Calculated properties

Within ωB97X-D3(BJ), the product adduct in the gas-phase ligand-exchange reaction of TiBr4 with Al(CH3)3 to give Ti(CH3)Br3 and Al(CH3)2Br (2S+1 = 1) is found to have an entropy at 298 K and 1 bar relative to the separated reactants of -159.1 J/(mol K), a Br-Al distance (additional bond between the two reactants) of 2.45 Å, a Br-Al Mayer bond order (additional bond between the two reactants) of 0.58 and a total Hirshfeld charge on the first reactant's atoms of 0.01 e.
Within harmonic transition-state theory on r²SCAN+rVV10//rev-vdW-DF2, the surface reaction MoO2(NH3)Br(ads) → MoO2(NH3)(ads) + Br(ads) on the Mo/N-terminated (001) plane of β-Mo2N (remark: the same calculation in rev-vdW-DF2 missed its lab check on barriers; the barrier may be too low, as DFT didn't follow the whole path) is found to have a log10 of the forward rate constant in s⁻¹ (200 °C) of 8.8, a log10 of the forward rate constant in s⁻¹ (300 °C) of 9.5, a log10 of the forward rate constant in s⁻¹ (400 °C) of 9.9 and a log10 of the backward rate constant in s⁻¹ (300 °C, per site at unit coverages) of 3.5.
Within one-shot HSE06 on r²SCAN+rVV10 orbitals and geometries, a free-standing (010) film of 6 cation layers cut from antipolar orthorhombic (Pbca) Hf0.5Zr0.5O2 (indexed on a 10.0 × 5.2 × 5.1 Å cell, Hf and Zr in alternate planes, at +3% biaxial strain, bare) (remark: not checked against measurements; it may have no barrier to the lower form; only metastable; the k-mesh can miss a band edge) is found to have an electron affinity (from the bulk band edge, face with the higher vacuum level) of 4.05 eV and an electron affinity (from the bulk band edge, face with the lower vacuum level) of 3.64 eV.
an individual Cu adatom on Ir(111) in the presence of 0.25 ML of coadsorbed O was studied in r²SCAN+rVV10 (remark: not checked against measurements; the added element's arrangement is assumed), where its hopping diffusion barrier in the easiest direction equals 0.304 eV.
Within HSE06 on r²SCAN+rVV10 geometries, substitutional As on the N site at the 180° domain wall lying in the (21-30) plane of wurtzite GaN (array of kinks spaced 2.5 cells apart on an IDB*, wall moves as the kinks move, defect of charge 0, wall area 87 Å²/defect) (remark: not checked against measurements) is found to have a binding energy to the wall (positive if they attract) of 0.043 eV and a size of its energy difference between the two domains of 0.000 eV.
Si on Zn's site next to a vacancy of Zn in wurtzite ZnO (P63mc) (charge +2, spin 1, about Cs symmetry, nucleus: Zn with 4 O at 1.94 to 2.00 Å, 2.0 Å from the atom with the most spin, mean of 2 alike, the higher in isotropic coupling's size of 2 such) was studied in HSE06 (remark: the isotropic part lacks core polarization), where its isotropic ⁶⁷Zn hyperfine coupling a equals -10.2 MHz and its axial ⁶⁷Zn hyperfine coupling b (A∥ = a + 2b) equals -1.02 MHz.
the gas-phase dissociation WO2Me → WO2 + CH3 was studied in B2GP-PLYP-D3(BJ)//ωB97X-D3(BJ) (remark: not checked against measurements), where its bond dissociation energy at 0 K equals 3.39 eV.
Within optB86b-vdW, single-layer WS2 stacked on polar single-layer CuInP2Se6 (2×2 on 1×1, polar layer lattice-matched by strain and polarized toward WS2, contact on its copper side) (remark: not checked against measurements) is found to have a calculated band gap of 1.08 eV.